HSE06 gives Hf-site In near the a-HfO2/a-InGa3Zn2O8 interface (5.7 Å deep in the a-HfO2 layer measured from interface 1, bonded to 7 O) (remark: one site in one model; a metastable level; this method missed its lab check; includes rebonding) an ε_vert(0→-1) − E_VBM(a-InGa3Zn2O8) of 2.92 eV, a reorganization energy in the final charge state, q = 0 → -1 of 1.70 eV and a mass-weighted displacement ΔQ between charge states 0 and -1 of 10.6 amu^½ Å.